compound  case  method  remark  result
a-In–Ga–Zn–O with cation ratio In:Ga:Zn = 3:2:1  In atom (with a share of the trapped electrons; neighbours O at 2.23, 2.23, 2.24 and 2.38 Å; nearest metal In at 2.81 Å; 4.25 Å from the defect) at interstitial H (charge -1; as a hydroxyl; nearest metals Zn at 2.3 Å, Ga at 2.5 Å, In at 2.7 Å, In at 2.7 Å and In at 2.7 Å)  r2SCAN ΔSCF  not checked against measurements; a learned potential made the glass; it may ionize in a larger cell; metals trap two of the electrons, and in HSE06 such forms are almost never as stable as charge +1; includes a lasting rearrangement of the glass; without the cell's charged background, about 0.2 eV higher per unit of positive charge  In 3d core-level binding energy shift relative to the In average in the defect-free film -0.19 eV
HfO2/In-terminated InP(001)  In atom (bonded to 4 O at 2.11 to 2.36 Å and 1 P at 2.61 Å; 0.1 Å into the amorphous HfO2 from the interface) in a stack  HSE06 ΔSCF  atoms' shifts narrowly missed their lab check; one small model of the interface; includes this model's interface dipole  In 3d XPS peak shift toward higher binding energy from the average position inside the InP -0.05 eV
a-In–Ga–Zn–O with cation ratio In:Ga:Zn = 5:1:3  In atom (neighbours O at 2.03, 2.10, 2.25 and 2.26 Å; H at 1.85 Å; nearest metal Zn at 3.10 Å; 1.85 Å from the defect) at an O vacancy holding one H (charge +1; as H on metal; the missing O was bonded to 3 In and 1 Zn; nearest metals In at 1.9 Å, In at 2.5 Å, In at 2.5 Å, Zn at 2.6 Å and In at 3.3 Å)  r2SCAN ΔSCF  not checked against measurements; a learned potential made the glass; includes a lasting rearrangement of the glass; without the cell's charged background, about 0.2 eV higher per unit of positive charge  In 3d core-level binding energy shift relative to the In average in the defect-free film 0.19 eV
a-In–Ga–Zn–O with cation ratio In:Ga:Zn = 1:2:1  In atom (with a share of the trapped electrons; neighbours O at 2.16, 2.16 and 2.17 Å; nearest metal Ga at 2.75 Å; 1.55 Å from the defect) at an O vacancy (charge 0; the missing O was bonded to 1 In and 2 Ga; nearest metals In at 1.6 Å, Ga at 1.7 Å, Ga at 2.1 Å, Ga at 3.5 Å and Ga at 3.7 Å)  LAK ΔSCF on r2SCAN geometries  not checked against measurements; a learned potential made the glass  In 3d core-level binding energy shift relative to the In average in the defect-free film -0.75 eV